Computed values

Compound  Space group  Case  Functional  Remark  Result
monoclinic HfO2  -  interstitial oxygen, in its lowest form at each charge  HSE06  the supercell may bias an open shell's anisotropy; not checked against measurements  ΔEf (q = +1, EF = E_VBM) at a hydrostatic volume change ΔV/V0 = -1.5% 137 meV; ΔEf (q = +1, EF = E_VBM) at a hydrostatic volume change ΔV/V0 = +1.5% -129 meV; formation energy at -2% (001) biaxial strain relative to the unstrained crystal, charge state +1, Fermi level at the valence band maximum 42 meV; formation energy at +2% (001) biaxial strain relative to the unstrained crystal, charge state +1, Fermi level at the valence band maximum -69 meV; formation energy change ΔE_form at the VBM for defect charge +1 (uniaxial stress ∥ [100], -1% strain) 19 meV; formation energy change ΔE_form at the VBM for defect charge +1 (uniaxial stress ∥ [100], +1% strain) -15 meV
diamond cubic Si  Fd-3m, no. 227  scandium interstitial, in its lowest form at each charge  HSE06  -  ΔEf (q = +3, EF = E_VBM) at a hydrostatic volume change ΔV/V0 = -1.5% 168 meV; ΔEf (q = +3, EF = E_VBM) at a hydrostatic volume change ΔV/V0 = +1.5% -161 meV; formation enthalpy change of the defect in charge state +3 with uniaxial loading along [110] to -1% strain, preferred orientation, Fermi energy at the valence-band edge 285 meV; formation enthalpy change of the defect in charge state +3 with uniaxial loading along [110] to +1% strain, preferred orientation, Fermi energy at the valence-band edge 54 meV
beta-Si3N4  P63/m, no. 176  pair made of an oxygen dopant on a nitrogen site and a magnesium dopant on a silicon site, in its lowest form at each charge  HSE06  not checked against measurements  ΔEf (q = -1, EF = E_VBM) at a hydrostatic volume change ΔV/V0 = -1.5% 178 meV; ΔEf (q = -1, EF = E_VBM) at a hydrostatic volume change ΔV/V0 = +1.5% -182 meV; formation energy at -2% (001) biaxial strain relative to the unstrained crystal, charge state -1, Fermi level at the valence band maximum 226 meV; formation energy at +2% (001) biaxial strain relative to the unstrained crystal, charge state -1, Fermi level at the valence band maximum -310 meV; formation enthalpy change of the defect in charge state -1 with uniaxial loading along [100] to -1% strain, preferred orientation, Fermi energy at the valence-band edge -9 meV; formation enthalpy change of the defect in charge state -1 with uniaxial loading along [100] to +1% strain, preferred orientation, Fermi energy at the valence-band edge -89 meV
4H-SiC  P63mc  O on C's site next to a vacancy of Si, in its lowest form at each charge  HSE06  not checked against measurements  ΔEf (q = 0) at a hydrostatic volume change ΔV/V0 = -1.5% -23 meV; ΔEf (q = 0) at a hydrostatic volume change ΔV/V0 = +1.5% 8 meV; change in defect formation energy at -2% biaxial strain in the (001) plane for charge state 0 -36 meV; change in defect formation energy at +2% biaxial strain in the (001) plane for charge state 0 -115 meV; formation enthalpy change of the defect in charge state 0 with uniaxial loading along [100] to -1% strain, preferred orientation -57 meV; formation enthalpy change of the defect in charge state 0 with uniaxial loading along [100] to +1% strain, preferred orientation -43 meV
diamond (C)  -  vacancy, in its lowest form at each charge  HSE06  -  ΔEf (q = -1, EF = E_VBM) at a hydrostatic volume change ΔV/V0 = -1.5% 23 meV; ΔEf (q = -1, EF = E_VBM) at a hydrostatic volume change ΔV/V0 = +1.5% -34 meV; strain-induced change in formation energy of the defect in charge state -1 with the Fermi level at the valence band maximum, most favourable orientation, (001) biaxial strain of -2% -142 meV; strain-induced change in formation energy of the defect in charge state -1 with the Fermi level at the valence band maximum, most favourable orientation, (001) biaxial strain of +2% -381 meV; formation enthalpy change of the defect in charge state -1 with uniaxial loading along [110] to -1% strain, preferred orientation, Fermi energy at the valence-band edge -44 meV; formation enthalpy change of the defect in charge state -1 with uniaxial loading along [110] to +1% strain, preferred orientation, Fermi energy at the valence-band edge -87 meV
fcc Ir  -  substitutional iron atom  PBEsol  this method missed its lab check  change in defect formation energy at -1.5% volumetric strain under hydrostatic deformation -96 meV; change in defect formation energy at +1.5% volumetric strain under hydrostatic deformation 83 meV; change in defect formation energy at +2% biaxial strain in the (111) plane 131 meV; change in defect formation energy at -1% strain under uniaxial stress along [100] -30 meV; change in defect formation energy at +1% strain under uniaxial stress along [100] 22 meV
alpha-Al2O3  R-3c, no. 167  antimony dopant on an aluminum site, in its lowest form at each charge  HSE06  the supercell may bias an open shell's anisotropy; not checked against measurements  ΔEf (q = -1, EF = E_VBM) at a hydrostatic volume change ΔV/V0 = -1.5% 441 meV; ΔEf (q = -1, EF = E_VBM) at a hydrostatic volume change ΔV/V0 = +1.5% -433 meV; formation energy at -2% (001) biaxial strain relative to the unstrained crystal, charge state -1, Fermi level at the valence band maximum 1101 meV; formation energy at +2% (001) biaxial strain relative to the unstrained crystal, charge state -1, Fermi level at the valence band maximum -1279 meV; formation energy change ΔE_form at the VBM for defect charge -1 (uniaxial stress ∥ [100], -1% strain) 186 meV; formation energy change ΔE_form at the VBM for defect charge -1 (uniaxial stress ∥ [100], +1% strain) -231 meV
wurtzite ZnO  -  pair made of a hydrogen interstitial and a lithium dopant on a zinc site, in its lowest form at each charge  HSE06  not checked against measurements  ΔEf (q = 0) at a hydrostatic volume change ΔV/V0 = -1.5% 25 meV; ΔEf (q = 0) at a hydrostatic volume change ΔV/V0 = +1.5% -32 meV; change in defect formation energy at -2% biaxial strain in the (001) plane for charge state 0 3 meV; change in defect formation energy at +2% biaxial strain in the (001) plane for charge state 0 -24 meV; change in defect formation energy at -1% strain under uniaxial stress along [100], charge state 0 1 meV; change in defect formation energy at +1% strain under uniaxial stress along [100], charge state 0 -3 meV
wurtzite AlN  -  pair made of a hydrogen interstitial and a nitrogen vacancy defect, in its lowest form at each charge  HSE06  not checked against measurements  ΔEf (q = 0) at a hydrostatic volume change ΔV/V0 = -1.5% 28 meV; ΔEf (q = 0) at a hydrostatic volume change ΔV/V0 = +1.5% -36 meV; change in defect formation energy at -2% biaxial strain in the (001) plane for charge state 0 -10 meV; change in defect formation energy at +2% biaxial strain in the (001) plane for charge state 0 -82 meV; formation enthalpy change of the defect in charge state 0 with uniaxial loading along [100] to -1% strain, preferred orientation -3 meV; formation enthalpy change of the defect in charge state 0 with uniaxial loading along [100] to +1% strain, preferred orientation -16 meV
α-quartz SiO2  P3221  vanadium (V, which isn't a vacancy) on Si's site, in its lowest form at each charge  HSE06  the supercell may bias an open shell's anisotropy; not checked against measurements  ΔEf (q = 0) at a hydrostatic volume change ΔV/V0 = -1.5% 34 meV; ΔEf (q = 0) at a hydrostatic volume change ΔV/V0 = +1.5% -33 meV; change in defect formation energy at -2% biaxial strain in the (001) plane for charge state 0 101 meV; change in defect formation energy at +2% biaxial strain in the (001) plane for charge state 0 -101 meV; formation enthalpy change of the defect in charge state 0 with uniaxial loading along [100] to -1% strain, preferred orientation 2 meV; formation enthalpy change of the defect in charge state 0 with uniaxial loading along [100] to +1% strain, preferred orientation -38 meV
rutile GeO2  P42/mnm  Zr on Ge's site, in its lowest form at each charge  HSE06  not checked against measurements  ΔEf (q = 0) at a hydrostatic volume change ΔV/V0 = -1.5% 252 meV; ΔEf (q = 0) at a hydrostatic volume change ΔV/V0 = +1.5% -238 meV; change in defect formation energy at -2% biaxial strain in the (001) plane for charge state 0 371 meV; change in defect formation energy at +2% biaxial strain in the (001) plane for charge state 0 -276 meV; change in defect formation energy at -1% strain under uniaxial stress along [100], charge state 0 44 meV; change in defect formation energy at +1% strain under uniaxial stress along [100], charge state 0 -45 meV
hexagonal La2O3  P-3m1, no. 164  zirconium dopant on a lanthanum site, in its lowest form at each charge  HSE06  not checked against measurements  ΔEf (q = -1, EF = E_VBM) at a hydrostatic volume change ΔV/V0 = -1.5% -21 meV; ΔEf (q = -1, EF = E_VBM) at a hydrostatic volume change ΔV/V0 = +1.5% 0 meV; formation energy at -2% (001) biaxial strain relative to the unstrained crystal, charge state -1, Fermi level at the valence band maximum -65 meV; formation energy at +2% (001) biaxial strain relative to the unstrained crystal, charge state -1, Fermi level at the valence band maximum -131 meV; formation enthalpy change of the defect in charge state -1 with uniaxial loading along [100] to -1% strain, preferred orientation, Fermi energy at the valence-band edge -64 meV; formation enthalpy change of the defect in charge state -1 with uniaxial loading along [100] to +1% strain, preferred orientation, Fermi energy at the valence-band edge -78 meV
baddeleyite (ZrO2)  -  pair made of interstitial oxygen and a silicon dopant on a zirconium site, in its lowest form at each charge  HSE06  not checked against measurements  ΔEf (q = 0) at a hydrostatic volume change ΔV/V0 = -1.5% -8 meV; ΔEf (q = 0) at a hydrostatic volume change ΔV/V0 = +1.5% 21 meV; change in defect formation energy at +2% biaxial strain in the (001) plane for charge state 0 22 meV; change in defect formation energy at -1% strain under uniaxial stress along [100], charge state 0 7 meV; change in defect formation energy at +1% strain under uniaxial stress along [100], charge state 0 -6 meV
α-GaN  -  pair made of a hydrogen interstitial and a hydrogen interstitial, in its lowest form at each charge  HSE06  the pair may not be bound; not checked against measurements  ΔEf (q = +2, EF = E_VBM) at a hydrostatic volume change ΔV/V0 = -1.5% 227 meV; ΔEf (q = +2, EF = E_VBM) at a hydrostatic volume change ΔV/V0 = +1.5% -225 meV; formation energy at -2% (001) biaxial strain relative to the unstrained crystal, charge state +2, Fermi level at the valence band maximum 528 meV; formation energy at +2% (001) biaxial strain relative to the unstrained crystal, charge state +2, Fermi level at the valence band maximum -219 meV; formation enthalpy change of the defect in charge state +2 with uniaxial loading along [100] to -1% strain, preferred orientation, Fermi energy at the valence-band edge 153 meV; formation enthalpy change of the defect in charge state +2 with uniaxial loading along [100] to +1% strain, preferred orientation, Fermi energy at the valence-band edge -30 meV
hexagonal close-packed Ru  -  substitutional beryllium atom  PBEsol  this method missed its lab check  change in defect formation energy at -1.5% volumetric strain under hydrostatic deformation -100 meV; change in defect formation energy at +1.5% volumetric strain under hydrostatic deformation 88 meV; change in defect formation energy at -2% biaxial strain in the (001) plane -254 meV; change in defect formation energy at +2% biaxial strain in the (001) plane 148 meV; change in defect formation energy at -1% strain under uniaxial stress along [100] -45 meV; change in defect formation energy at +1% strain under uniaxial stress along [100] 30 meV
tetragonal rutile SnO2  -  hafnium dopant on a tin site, in its lowest form at each charge  HSE06  not checked against measurements  ΔEf (q = 0) at a hydrostatic volume change ΔV/V0 = -1.5% 40 meV; ΔEf (q = 0) at a hydrostatic volume change ΔV/V0 = +1.5% -36 meV; change in defect formation energy at -2% biaxial strain in the (001) plane for charge state 0 65 meV; change in defect formation energy at +2% biaxial strain in the (001) plane for charge state 0 -42 meV; change in defect formation energy at -1% strain under uniaxial stress along [100], charge state 0 6 meV; change in defect formation energy at +1% strain under uniaxial stress along [100], charge state 0 -5 meV